{"formula": "CHCCHCH(O)CCHC* → CHCCH(O)CHCCH* + C* on Rh(100)", "xc": "r2SCAN+rVV10//rev-vdW-DF2", "remark": "not checked against measurements", "reaction energy (each species adsorbed separately) [eV]": -1.11}
{"formula": "S(O)₂(OH)(OOH) + SiH(OH)₃ → H₂SO₄ + Si(OH)₄ (in water)", "case": "undissociated molecules at 1 mol/L in pure water, no explicit solvent", "xc": "LC-ωPBE-D3(BJ)/SMD//B3LYP-D4", "remark": "checked against only a few measurements", "Gibbs energy of reaction at 25 °C [kJ/mol]": -472.4}
{"formula": "F₂/β-Si₃N₄(0001) adsorption system, bare surface", "case": "coverage 0.67 per nm², reacted: split into 2 × F (on Si), 1 F-F bond opened", "xc": "RPBE-D3//r2SCAN+rVV10", "remark": "not checked against measurements; the surface is metastable, as it has a lower form", "reactive adsorption energy from the gas (negative if exothermic) [eV]": -8.10}
{"formula": "bare monoclinic HfO2(001)", "case": "B atom (bonded to 4 H and B; 1.5 Å above the adsorbate-free surface's top heavy atom) of intact adsorbed B2H6, coverage 0.95 per nm²", "xc": "r2SCAN on r2SCAN+rVV10 geometries", "remark": "the surface is metastable, as it has a lower form; at best metastable, as a reacted form is lower; a bond of the surface opens", "Bader charge of B (ground state) [e]": 1.80, "Bader charge of B (with the core hole, counting its charge) [e]": -0.20, "adsorbate's gain of Bader electrons with the core hole (which overstates the charge transfer)": 0.23}